{"compound": "RuCuAl4", "space_group": "R-3m, #166", "system": "lead replacing aluminum (next to 1 Cu and 3 Ru), 1 in every 16 substituted", "method": "DFT (LDA)", "lattice constant a [Å]": 4.038, "lattice constant c [Å]": 20.61, "mean distance from the doped site to its 4 nearest neighbours [Å]": 2.660, "change in volume per atom [%]": 1.838}
{"compound": "Sn3SiGe2", "space_group": "Imm2, #44", "system": "arsenic replacing germanium (next to 2 Ge and 2 Sn), As doping level: 10%", "method": "DFT-PBEsol", "lattice constant a [Å]": 4.280, "lattice constant b [Å]": 4.321, "lattice constant c [Å]": 18.21, "mean distance from the doped site to its 4 nearest neighbours [Å]": 2.634, "change in volume per atom [%]": 0.677}